{"compound": "calcium bismuth oxide (CaBi2O4)", "space_group": "Imma", "system": "electrons", "method": "HSE06+SOC", "Seebeck coefficient S at T = 300 K and doping concentration 1e+18 cm⁻³ [μV/K]": -547, "Seebeck coefficient S at T = 300 K and doping concentration 1e+19 cm⁻³ [μV/K]": -351, "Seebeck coefficient S at T = 300 K and doping concentration 1e+20 cm⁻³ [μV/K]": -174, "Seebeck coefficient S at T = 300 K and doping concentration 1e+21 cm⁻³ [μV/K]": -53}
{"compound": "calcium magnesium sulfide (CaMgS2)", "space_group": "R-3m", "system": "electrons", "method": "r²SCAN+SOC", "Seebeck coefficient S at T = 300 K and doping concentration 1e+18 cm⁻³ [μV/K]": -509, "Seebeck coefficient S at T = 300 K and doping concentration 1e+19 cm⁻³ [μV/K]": -313, "Seebeck coefficient S at T = 300 K and doping concentration 1e+20 cm⁻³ [μV/K]": -135, "Seebeck coefficient S at T = 300 K and doping concentration 1e+21 cm⁻³ [μV/K]": -35}
{"compound": "baddeleyite-type TiO2", "space_group": "P21/c", "system": "holes", "method": "HSE06+SOC", "Seebeck coefficient S at T = 300 K and doping concentration 1e+18 cm⁻³ [μV/K]": 629, "Seebeck coefficient S at T = 300 K and doping concentration 1e+19 cm⁻³ [μV/K]": 433, "Seebeck coefficient S at T = 300 K and doping concentration 1e+20 cm⁻³ [μV/K]": 253, "Seebeck coefficient S at T = 300 K and doping concentration 1e+21 cm⁻³ [μV/K]": 114}
{"compound": "SrYSi4N7", "space_group": "P63mc", "system": "electrons", "method": "r²SCAN+SOC", "Seebeck coefficient S at T = 300 K and doping concentration 1e+18 cm⁻³ [μV/K]": -398, "Seebeck coefficient S at T = 300 K and doping concentration 1e+19 cm⁻³ [μV/K]": -208, "Seebeck coefficient S at T = 300 K and doping concentration 1e+20 cm⁻³ [μV/K]": -74, "Seebeck coefficient S at T = 300 K and doping concentration 1e+21 cm⁻³ [μV/K]": -33}
{"compound": "ThRh2", "space_group": "P63/mmc", "system": "electrons", "method": "r²SCAN+SOC", "remark": "The undoped crystal's own electrons and holes change the coefficient by 10 μV/K or more up to 10²¹ per cm³ at 300 K, up to 10²¹ at 600 K and up to 10²¹ at 900 K, and the second set's often at heavier doping and lower temperature too. Those values hang on the overlap, and on giving electrons and holes the same relaxation time. HSE06 gives these bands no gap", "Seebeck coefficient S at T = 300 K and doping concentration 1e+18 cm⁻³ [μV/K]": -5, "Seebeck coefficient S at T = 300 K and doping concentration 1e+19 cm⁻³ [μV/K]": -5, "Seebeck coefficient S at T = 300 K and doping concentration 1e+20 cm⁻³ [μV/K]": -6, "Seebeck coefficient S at T = 300 K and doping concentration 1e+21 cm⁻³ [μV/K]": -7}
{"compound": "tin oxide (Sn2O3)", "space_group": "R-3", "system": "holes", "method": "r²SCAN+SOC", "Seebeck coefficient S at T = 300 K and doping concentration 1e+18 cm⁻³ [μV/K]": 448, "Seebeck coefficient S at T = 300 K and doping concentration 1e+19 cm⁻³ [μV/K]": 254, "Seebeck coefficient S at T = 300 K and doping concentration 1e+20 cm⁻³ [μV/K]": 94, "Seebeck coefficient S at T = 300 K and doping concentration 1e+21 cm⁻³ [μV/K]": 36}
{"compound": "barium platinum hafnium oxide (Ba2PtHfO6)", "space_group": "Fm-3m", "system": "electrons", "method": "HSE06+SOC", "Seebeck coefficient S at T = 300 K and doping concentration 1e+18 cm⁻³ [μV/K]": -641, "Seebeck coefficient S at T = 300 K and doping concentration 1e+19 cm⁻³ [μV/K]": -443, "Seebeck coefficient S at T = 300 K and doping concentration 1e+20 cm⁻³ [μV/K]": -247, "Seebeck coefficient S at T = 300 K and doping concentration 1e+21 cm⁻³ [μV/K]": -81}
{"compound": "thallium beryllium fluoride (Tl2BeF4)", "space_group": "Pnma", "system": "holes", "method": "HSE06+SOC", "remark": "The holes are so heavy that they may hop rather than move in bands, which the calculation assumes", "Seebeck coefficient S at T = 300 K and doping concentration 1e+18 cm⁻³ [μV/K]": 751, "Seebeck coefficient S at T = 300 K and doping concentration 1e+19 cm⁻³ [μV/K]": 553, "Seebeck coefficient S at T = 300 K and doping concentration 1e+20 cm⁻³ [μV/K]": 354, "Seebeck coefficient S at T = 300 K and doping concentration 1e+21 cm⁻³ [μV/K]": 158}
{"compound": "IrSiTe", "space_group": "P21/c", "system": "holes", "method": "HSE06+SOC", "Seebeck coefficient S at T = 300 K and doping concentration 1e+18 cm⁻³ [μV/K]": 530, "Seebeck coefficient S at T = 300 K and doping concentration 1e+19 cm⁻³ [μV/K]": 336, "Seebeck coefficient S at T = 300 K and doping concentration 1e+20 cm⁻³ [μV/K]": 170, "Seebeck coefficient S at T = 300 K and doping concentration 1e+21 cm⁻³ [μV/K]": 67}
{"compound": "alpha-PbAlO(BO3)", "system": "electrons", "method": "r²SCAN+SOC", "Seebeck coefficient S at T = 300 K and doping concentration 1e+18 cm⁻³ [μV/K]": -638, "Seebeck coefficient S at T = 300 K and doping concentration 1e+19 cm⁻³ [μV/K]": -440, "Seebeck coefficient S at T = 300 K and doping concentration 1e+20 cm⁻³ [μV/K]": -245, "Seebeck coefficient S at T = 300 K and doping concentration 1e+21 cm⁻³ [μV/K]": -72}
{"compound": "La3WO6(BO3)", "space_group": "P63", "system": "holes", "method": "HSE06+SOC", "remark": "The holes are so heavy that they may hop rather than move in bands, which the calculation assumes", "Seebeck coefficient S at T = 300 K and doping concentration 1e+18 cm⁻³ [μV/K]": 794, "Seebeck coefficient S at T = 300 K and doping concentration 1e+19 cm⁻³ [μV/K]": 596, "Seebeck coefficient S at T = 300 K and doping concentration 1e+20 cm⁻³ [μV/K]": 398, "Seebeck coefficient S at T = 300 K and doping concentration 1e+21 cm⁻³ [μV/K]": 202}
{"compound": "monoclinic BaBiO3", "space_group": "C2/m", "system": "holes", "method": "HSE06+SOC", "Seebeck coefficient S at T = 300 K and doping concentration 1e+18 cm⁻³ [μV/K]": 626, "Seebeck coefficient S at T = 300 K and doping concentration 1e+19 cm⁻³ [μV/K]": 427, "Seebeck coefficient S at T = 300 K and doping concentration 1e+20 cm⁻³ [μV/K]": 230, "Seebeck coefficient S at T = 300 K and doping concentration 1e+21 cm⁻³ [μV/K]": 61}
{"compound": "α-PbO2", "space_group": "Pbcn", "system": "electrons", "method": "r²SCAN+SOC", "remark": "The undoped crystal's own electrons and holes change the coefficient by 10 μV/K or more up to 10¹⁹ per cm³ at 300 K, up to 10¹⁹ at 600 K and up to 10²⁰ at 900 K, and the second set's often at heavier doping and lower temperature too. Those values hang on the overlap, and on giving electrons and holes the same relaxation time. r2SCAN can close a real gap", "Seebeck coefficient S at T = 300 K and doping concentration 1e+18 cm⁻³ [μV/K]": -54, "Seebeck coefficient S at T = 300 K and doping concentration 1e+19 cm⁻³ [μV/K]": -59, "Seebeck coefficient S at T = 300 K and doping concentration 1e+20 cm⁻³ [μV/K]": -29}
{"compound": "CaScO(BO3)", "space_group": "Pnma", "system": "holes", "method": "r²SCAN+SOC", "Seebeck coefficient S at T = 300 K and doping concentration 1e+18 cm⁻³ [μV/K]": 645, "Seebeck coefficient S at T = 300 K and doping concentration 1e+19 cm⁻³ [μV/K]": 447, "Seebeck coefficient S at T = 300 K and doping concentration 1e+20 cm⁻³ [μV/K]": 255, "Seebeck coefficient S at T = 300 K and doping concentration 1e+21 cm⁻³ [μV/K]": 89}
{"compound": "yttrium zinc platinum oxide (Y2ZnPtO6)", "space_group": "P21/c", "system": "electrons", "method": "HSE06+SOC", "Seebeck coefficient S at T = 300 K and doping concentration 1e+18 cm⁻³ [μV/K]": -619, "Seebeck coefficient S at T = 300 K and doping concentration 1e+19 cm⁻³ [μV/K]": -422, "Seebeck coefficient S at T = 300 K and doping concentration 1e+20 cm⁻³ [μV/K]": -230, "Seebeck coefficient S at T = 300 K and doping concentration 1e+21 cm⁻³ [μV/K]": -79}
{"compound": "β-Zn2P2O7", "space_group": "C2/m", "system": "electrons", "method": "r²SCAN+SOC", "Seebeck coefficient S at T = 300 K and doping concentration 1e+18 cm⁻³ [μV/K]": -386, "Seebeck coefficient S at T = 300 K and doping concentration 1e+19 cm⁻³ [μV/K]": -197, "Seebeck coefficient S at T = 300 K and doping concentration 1e+20 cm⁻³ [μV/K]": -60}
{"compound": "tin tantalum fluoride (SnTaF7)", "space_group": "P21/m", "system": "electrons", "method": "HSE06+SOC", "Seebeck coefficient S at T = 300 K and doping concentration 1e+18 cm⁻³ [μV/K]": -653, "Seebeck coefficient S at T = 300 K and doping concentration 1e+19 cm⁻³ [μV/K]": -456, "Seebeck coefficient S at T = 300 K and doping concentration 1e+20 cm⁻³ [μV/K]": -263, "Seebeck coefficient S at T = 300 K and doping concentration 1e+21 cm⁻³ [μV/K]": -107}
{"compound": "scandium telluride (Sc2Te3)", "space_group": "R-3", "system": "electrons", "method": "HSE06+SOC", "Seebeck coefficient S at T = 300 K and doping concentration 1e+18 cm⁻³ [μV/K]": -656, "Seebeck coefficient S at T = 300 K and doping concentration 1e+19 cm⁻³ [μV/K]": -458, "Seebeck coefficient S at T = 300 K and doping concentration 1e+20 cm⁻³ [μV/K]": -259, "Seebeck coefficient S at T = 300 K and doping concentration 1e+21 cm⁻³ [μV/K]": -66}
{"compound": "KNaSO4", "space_group": "P3m1", "system": "holes", "method": "HSE06+SOC", "remark": "The holes are so heavy that they may hop rather than move in bands, which the calculation assumes", "Seebeck coefficient S at T = 300 K and doping concentration 1e+18 cm⁻³ [μV/K]": 811, "Seebeck coefficient S at T = 300 K and doping concentration 1e+19 cm⁻³ [μV/K]": 613, "Seebeck coefficient S at T = 300 K and doping concentration 1e+20 cm⁻³ [μV/K]": 414, "Seebeck coefficient S at T = 300 K and doping concentration 1e+21 cm⁻³ [μV/K]": 214}
{"compound": "CaB2O4-I", "system": "electrons", "method": "HSE06+SOC", "Seebeck coefficient S at T = 300 K and doping concentration 1e+18 cm⁻³ [μV/K]": -413, "Seebeck coefficient S at T = 300 K and doping concentration 1e+19 cm⁻³ [μV/K]": -221, "Seebeck coefficient S at T = 300 K and doping concentration 1e+20 cm⁻³ [μV/K]": -73}
{"compound": "yttrium bismuth oxide (YBiO4)", "space_group": "P21/c", "system": "holes", "method": "r²SCAN+SOC", "remark": "The undoped crystal's own electrons and holes change the coefficient by 10 μV/K or more up to 10¹⁸ per cm³ at 900 K, and the second set's often at heavier doping and lower temperature too. Those values hang on the gap, and on giving electrons and holes the same relaxation time. r2SCAN usually makes a gap too narrow. HSE06 gives these bands a gap of 2.29 eV; The holes are so heavy that they may hop rather than move in bands, which the calculation assumes", "Seebeck coefficient S at T = 300 K and doping concentration 1e+18 cm⁻³ [μV/K]": 728, "Seebeck coefficient S at T = 300 K and doping concentration 1e+19 cm⁻³ [μV/K]": 530, "Seebeck coefficient S at T = 300 K and doping concentration 1e+20 cm⁻³ [μV/K]": 332, "Seebeck coefficient S at T = 300 K and doping concentration 1e+21 cm⁻³ [μV/K]": 140}
{"compound": "lithium niobium oxide (LiNb3O8)", "space_group": "P21/c", "system": "electrons", "method": "HSE06+SOC", "Seebeck coefficient S at T = 300 K and doping concentration 1e+18 cm⁻³ [μV/K]": -681, "Seebeck coefficient S at T = 300 K and doping concentration 1e+19 cm⁻³ [μV/K]": -482, "Seebeck coefficient S at T = 300 K and doping concentration 1e+20 cm⁻³ [μV/K]": -287, "Seebeck coefficient S at T = 300 K and doping concentration 1e+21 cm⁻³ [μV/K]": -108}
{"compound": "hafnium zirconium oxide (Hf7ZrO16)", "space_group": "I-4m2", "system": "holes", "method": "r²SCAN+SOC", "Seebeck coefficient S at T = 300 K and doping concentration 1e+18 cm⁻³ [μV/K]": 782, "Seebeck coefficient S at T = 300 K and doping concentration 1e+19 cm⁻³ [μV/K]": 584, "Seebeck coefficient S at T = 300 K and doping concentration 1e+20 cm⁻³ [μV/K]": 387, "Seebeck coefficient S at T = 300 K and doping concentration 1e+21 cm⁻³ [μV/K]": 199}
{"compound": "PbZrO3", "space_group": "Amm2", "system": "electrons", "method": "HSE06+SOC", "Seebeck coefficient S at T = 300 K and doping concentration 1e+18 cm⁻³ [μV/K]": -438, "Seebeck coefficient S at T = 300 K and doping concentration 1e+19 cm⁻³ [μV/K]": -244, "Seebeck coefficient S at T = 300 K and doping concentration 1e+20 cm⁻³ [μV/K]": -84, "Seebeck coefficient S at T = 300 K and doping concentration 1e+21 cm⁻³ [μV/K]": -22}
{"compound": "Sr4BiAsO", "space_group": "I4mm", "system": "holes", "method": "HSE06+SOC", "Seebeck coefficient S at T = 300 K and doping concentration 1e+18 cm⁻³ [μV/K]": 433, "Seebeck coefficient S at T = 300 K and doping concentration 1e+19 cm⁻³ [μV/K]": 239, "Seebeck coefficient S at T = 300 K and doping concentration 1e+20 cm⁻³ [μV/K]": 70, "Seebeck coefficient S at T = 300 K and doping concentration 1e+21 cm⁻³ [μV/K]": 25}
{"compound": "alpha-Sn2P2O7", "space_group": "P21/c", "system": "holes", "method": "HSE06+SOC", "Seebeck coefficient S at T = 300 K and doping concentration 1e+18 cm⁻³ [μV/K]": 632, "Seebeck coefficient S at T = 300 K and doping concentration 1e+19 cm⁻³ [μV/K]": 435, "Seebeck coefficient S at T = 300 K and doping concentration 1e+20 cm⁻³ [μV/K]": 246, "Seebeck coefficient S at T = 300 K and doping concentration 1e+21 cm⁻³ [μV/K]": 93}
{"compound": "Ba9Ge4O", "space_group": "I4/m", "system": "holes", "method": "HSE06+SOC", "Seebeck coefficient S at T = 300 K and doping concentration 1e+18 cm⁻³ [μV/K]": 598, "Seebeck coefficient S at T = 300 K and doping concentration 1e+19 cm⁻³ [μV/K]": 402, "Seebeck coefficient S at T = 300 K and doping concentration 1e+20 cm⁻³ [μV/K]": 219, "Seebeck coefficient S at T = 300 K and doping concentration 1e+21 cm⁻³ [μV/K]": 72}
{"compound": "strontium oxide (SrO3)", "space_group": "Aea2", "system": "holes", "method": "r²SCAN+SOC", "Seebeck coefficient S at T = 300 K and doping concentration 1e+18 cm⁻³ [μV/K]": 593, "Seebeck coefficient S at T = 300 K and doping concentration 1e+19 cm⁻³ [μV/K]": 395, "Seebeck coefficient S at T = 300 K and doping concentration 1e+20 cm⁻³ [μV/K]": 206, "Seebeck coefficient S at T = 300 K and doping concentration 1e+21 cm⁻³ [μV/K]": 66}
{"compound": "strontium calcium oxide (SrCa3O4)", "space_group": "Pm-3m", "system": "holes", "method": "r²SCAN+SOC", "Seebeck coefficient S at T = 300 K and doping concentration 1e+18 cm⁻³ [μV/K]": 661, "Seebeck coefficient S at T = 300 K and doping concentration 1e+19 cm⁻³ [μV/K]": 464, "Seebeck coefficient S at T = 300 K and doping concentration 1e+20 cm⁻³ [μV/K]": 276, "Seebeck coefficient S at T = 300 K and doping concentration 1e+21 cm⁻³ [μV/K]": 138}
{"compound": "Sc2OSe2", "space_group": "C2/m", "system": "holes", "method": "HSE06+SOC", "Seebeck coefficient S at T = 300 K and doping concentration 1e+18 cm⁻³ [μV/K]": 446, "Seebeck coefficient S at T = 300 K and doping concentration 1e+19 cm⁻³ [μV/K]": 254, "Seebeck coefficient S at T = 300 K and doping concentration 1e+20 cm⁻³ [μV/K]": 104, "Seebeck coefficient S at T = 300 K and doping concentration 1e+21 cm⁻³ [μV/K]": 50}
{"compound": "CaS3O10", "space_group": "P21/c", "system": "holes", "method": "r²SCAN+SOC", "remark": "The holes are so heavy that they may hop rather than move in bands, which the calculation assumes", "Seebeck coefficient S at T = 300 K and doping concentration 1e+18 cm⁻³ [μV/K]": 714, "Seebeck coefficient S at T = 300 K and doping concentration 1e+19 cm⁻³ [μV/K]": 515, "Seebeck coefficient S at T = 300 K and doping concentration 1e+20 cm⁻³ [μV/K]": 316, "Seebeck coefficient S at T = 300 K and doping concentration 1e+21 cm⁻³ [μV/K]": 117}
{"compound": "Rb2H7P3O9", "space_group": "P-1", "system": "electrons", "method": "HSE06+SOC", "Seebeck coefficient S at T = 300 K and doping concentration 1e+18 cm⁻³ [μV/K]": -576, "Seebeck coefficient S at T = 300 K and doping concentration 1e+19 cm⁻³ [μV/K]": -379, "Seebeck coefficient S at T = 300 K and doping concentration 1e+20 cm⁻³ [μV/K]": -193, "Seebeck coefficient S at T = 300 K and doping concentration 1e+21 cm⁻³ [μV/K]": -46}